Crystal	Symmetry	System	Theory	Third- to second-order force ratio F_3/F_2 in percent at classical thermal displacements	Four-phonon percentage of the total scattering rate of heat-carrying phonons	Percent of lattice heat conduction due to interband phonon tunneling
AlSnSbO6	P-31c, No. 163	at 600 K	DFT-r2SCAN	17	4	6
MgMo2O4	Fd-3m	at 600 K	r²SCAN+U	24	31	4